Simulation summary

CdN<sub>3</sub>Ti<sub>4</sub>(10-12) slab (P6<sub>3</sub>/mmc, hexagonal) / r2SCAN / surface energy γ 1.82 J/m^2